Calculated properties

According to r²SCAN shifted to the HSE06 gap, Ag2HgCl2F2 in No. 12 has a refractive index at long wavelengths of 2.01, an electronic permittivity of 4.04, a refractive index at 589 nm of 2.13, a birefringence at long wavelengths of 0.198, a birefringence at 589 nm of 0.282 and an onset of direct absorption at 1 per μm of 2.53 eV.
According to r²SCAN shifted to the HSE06 gap, Li2ZnRhF8 in No. 65 has a refractive index at long wavelengths of 1.66, an electronic permittivity of 2.75, a refractive index at 589 nm of 1.76, a birefringence at long wavelengths of 0.101, a birefringence at 589 nm of 0.135 and an onset of direct absorption at 1 per μm of 2.21 eV.